At the DD-RSH-CAM level, an iridium substitutional on molybdenum in 3R-molybdenum disulfide shows a nearest-neighbour Ir–S distance, charge state +1 of 2.32 angstrom, a Δr(Ir) from the lattice site, q = +1 of 0.28 angstrom, a nearest-neighbour Ir–S distance, charge state 0 of 2.33 angstrom, a Δr(Ir) from the lattice site, q = 0 of 0.29 angstrom, a nearest-neighbour Ir–S distance, charge state -1 of 2.27 angstrom and a Δr(Ir) from the lattice site, q = -1 of 0.60 angstrom.